Task: estimate the r²SCAN result for monoclinic Ca2Cu3Ga (Cm, #8).
Answer: net moment 0.00 μB per atom

Q: What does r2SCAN+rVV10 give for hexagonal RaSrAs2 (P-62m, #189)?
A: The net moment is 0.00 μB per atom.

Task: estimate the PBEsol result for cubic TiNbRu2 (Pm-3m, #221).
Answer: net moment 0.00 μB per atom

Q: What does r²SCAN give for rhombohedral TbTa4C5 (R-3m, #166) (remark: 4f moments left out)?
A: The net moment is 0.00 μB per atom.

Q: What does r²SCAN give for orthorhombic Mg2FeRuB2 (F222, #22)?
A: The net moment is 0.00 μB per atom.

Q: What does r2SCAN+D4 give for 1T-SiTe2 (P-3m1)?
A: The net moment is 0.00 μB per atom.

Q: What does r²SCAN give for CaRu2As2 (I4/mmm)?
A: The net moment is 0.00 μB per atom.

Task: estimate the r2SCAN+rVV10 result for trigonal Ga3AsTe2Br2 (P3m1, #156).
Answer: net moment 0.00 μB per atom

Task: estimate the r²SCAN result for Zn4AlPS4 (Imm2).
Answer: net moment 0.00 μB per atom

Task: estimate the r²SCAN result for rhombohedral KZn4P3 (R-3m, #166).
Answer: net moment 0.00 μB per atom

Q: What does r²SCAN give for hexagonal KBa4Zn2Al3Sb (P-6m2, #187)?
A: The net moment is 0.00 μB per atom.

Task: estimate the r²SCAN result for hexagonal Sr2Mg3Zn (P63/mmc, #194).
Answer: net moment 0.00 μB per atom

Task: estimate the r²SCAN result for orthorhombic BaTeS3 (Pnma, #62).
Answer: net moment 0.00 μB per atom

Q: What does rev-vdW-DF2 give for orthorhombic PbMgSe2 (Pmmn, #59)?
A: The net moment is 0.00 μB per atom.

Task: estimate the r²SCAN result for Ba2MgP2 (Ibam).
Answer: net moment 0.00 μB per atom

Q: What does r²SCAN give for ZrO2 (P-43m)?
A: The net moment is 0.00 μB per atom.

Q: What does r²SCAN give for tetragonal K3RhGe (P4/nmm, #129)?
A: The net moment is 0.00 μB per atom.

Task: estimate the r²SCAN result for Li2AgGe2 (I41/amd).
Answer: net moment 0.00 μB per atom

Q: What does r2SCAN+rVV10 give for monoclinic KAcSiTe4 (P21, #4)?
A: The net moment is 0.00 μB per atom.

Q: What does r2SCAN+rVV10 give for monoclinic CsAg3S2 (C2/m, #12)?
A: The net moment is 0.00 μB per atom.

Q: What does r2SCAN+rVV10 give for BiO (P-3m1)?
A: The net moment is 0.00 μB per atom.

Task: estimate the r2SCAN+rVV10 result for hexagonal Sr3ZrBi5 (P63/mcm, #193).
Answer: net moment 0.00 μB per atom

Q: What does r2SCAN+rVV10 give for cubic perovskite CsCaBr3 (Pm-3m)?
A: The net moment is 0.00 μB per atom.

Q: What does r2SCAN+rVV10 give for tetragonal Nd2SbTe3 (P-4m2, #115) (remark: 4f moments left out)?
A: The net moment is 0.00 μB per atom.